gas-phase dissociation Ru(C2Me2)(CO)4 → Ru(C2Me2)(CO)3 + CO, C2Me2: 2-butyne / B2GP-PLYP-D3(BJ)//ωB97X-D3(BJ) (remark: not checked against measurements) / dissociation energy at 0 K: 0.92 eV
reaction TaCl5(C2H4)(g) → TaCl5(g) + C2H4(g) / ωB97M-V//ωB97X-D3(BJ) (remark: not checked against measurements) / dissociation energy at 0 K: 0.32 eV
gas-phase dissociation InMe2(nPr) → InMe2 + nPr / ωB97M-V//ωB97X-D3(BJ) (remark: not checked against measurements) / dissociation energy at 0 K: 2.55 eV
gas-phase dissociation nBuNH2 → CH3CH2CH2CHNH2 + H, parent molecule: butylamine / ωB97M-V//ωB97X-D3(BJ) (remark: not checked against measurements) / dissociation energy at 0 K: 3.86 eV
the gas-phase dissociation Sc(OH) → Sc + OH / CCSD(T)//ωB97X-D3(BJ) (remark: not checked against measurements) / dissociation energy at 0 K: 5.11 eV
reaction Fe(C2H4)(CO)3(g) → Fe(C2H4)(CO)2(g) + CO(g) / r²SCAN-D4//ωB97X-D3(BJ) (remark: not checked against measurements; a ground state's spin is unsure) / dissociation energy at 0 K: 1.63 eV
gas-phase dissociation Si(vinyl) → Si + C2H3 / ωB97M-V//ωB97X-D3(BJ) (remark: not checked against measurements) / dissociation energy at 0 K: 3.52 eV
removal of one chlorine atom from an isolated CClI3 molecule to leave CI3 / ωB97M-V//ωB97X-D3(BJ) (remark: not checked against measurements) / dissociation energy at 0 K: 2.85 eV
the gas-phase dissociation ZnEtPh → ZnPh + C2H5 / ωB97M-V//ωB97X-D3(BJ) (remark: not checked against measurements) / dissociation energy at 0 K: 2.88 eV
gas-phase dissociation MoCp2(OMe)2 → MoCp2(OMe) + OCH3 / r²SCAN-D4//ωB97X-D3(BJ) (remark: not checked against measurements) / dissociation energy at 0 K: 2.36 eV
gas-phase dissociation SnMe3(NEt2) → SnMe2(NEt2) + CH3 / ωB97M-V//ωB97X-D3(BJ) (remark: not checked against measurements) / dissociation energy at 0 K: 2.87 eV
removal of one iodine atom from an isolated GeBr2I molecule to leave GeBr2 / ωB97M-V//ωB97X-D3(BJ) (remark: not checked against measurements) / dissociation energy at 0 K: 0.76 eV
removal of one oxygen atom from an isolated WO(OH) molecule to leave W(OH) / ωB97M-V//ωB97X-D3(BJ) (remark: not checked against measurements; a ground state's spin is unsure) / dissociation energy at 0 K: 7.43 eV
gas-phase dissociation AlH3(SMe2) → AlH3 + Me2S / ωB97M-V//ωB97X-D3(BJ) (remark: not checked against measurements) / dissociation energy at 0 K: 0.87 eV
removal of one fluorine atom from an isolated C2F3I molecule to leave CF2CI, parent molecule: trifluoroiodoethylene / CCSD(T)//ωB97X-D3(BJ) (remark: not checked against measurements) / dissociation energy at 0 K: 4.86 eV
removal of one fluorine atom from an isolated TaF2Cl2 molecule to leave TaFCl2 / r²SCAN-D4//ωB97X-D3(BJ) (remark: not checked against measurements; a ground state's spin is unsure) / dissociation energy at 0 K: 5.97 eV
removal of one oxygen atom from an isolated IrO2Cl molecule to leave IrOCl / PBE0-D3(BJ)//ωB97X-D3(BJ) (remark: not checked against measurements) / dissociation energy at 0 K: 4.77 eV
gas-phase dissociation BH3(py) → BH3 + pyridine, py: pyridine / r²SCAN-D4//ωB97X-D3(BJ) (remark: not checked against measurements) / dissociation energy at 0 K: 1.49 eV
gas-phase dissociation mmp → CH3OCH2C(O)CH3 + CH3, parent molecule: 1-methoxy-2-methyl-2-propoxyl radical / ωB97M-V//ωB97X-D3(BJ) (remark: not checked against measurements) / dissociation energy at 0 K: 0.23 eV
removal of one oxygen atom from an isolated CrOCl2 molecule to leave CrCl2 / CCSD(T)//ωB97X-D3(BJ) (remark: not checked against measurements; some of this molecule's thresholds have a large triples correction) / dissociation energy at 0 K: 5.01 eV
gas-phase dissociation Ta(NtBu)H2 → TaH2 + NtBu / r²SCAN-D4//ωB97X-D3(BJ) (remark: not checked against measurements; a ground state's spin is unsure) / dissociation energy at 0 K: 6.28 eV
gas-phase dissociation InH2(OEt) → InH(OEt) + H / CCSD(T)//ωB97X-D3(BJ) (remark: not checked against measurements) / dissociation energy at 0 K: 2.96 eV
reaction Ge(OH)4(g) → Ge(OH)3(g) + OH(g) / ωB97M-V//ωB97X-D3(BJ) (remark: not checked against measurements) / dissociation energy at 0 K: 4.42 eV
gas-phase dissociation SiF3(StBu) → SiF2(StBu) + F / PBE0-D3(BJ)//ωB97X-D3(BJ) (remark: not checked against measurements) / dissociation energy at 0 K: 6.58 eV